First-principles data

* Fe2NiZnN (space group P4/mmm): HSE density of electronic states g(E) within roughly 0.4 eV on either side of the Fermi level 0.172 states/eV per atom, spin polarisation near the Fermi level -30.33 %, largest local magnetic moment (spin contribution) 2.740 μB
* CdHg6SeTe6 (space group Imm2): DFT-LDA (remark: doubtful: it includes the strain energy of another functional's geometry) formation energy -0.18 eV atom⁻¹